DFT results

* O vacancy near the o-HfO₂(100)/a-SiO₂ interface, 5.8 Å into the orthorhombic HfO2 from interface 1, total charge 0, reaction: among the atoms of the O vacancy + H2, a step that breaks Hf-H and forms Hf-H and Hf-H: r2SCAN+rVV10 (remark: one path at one site in one model; a more direct path may be much lower; a doubtful saddle; no saddle lies above both ends; not checked against measurements) energy of the transition state with respect to the neutral site plus free H₂ -0.56 eV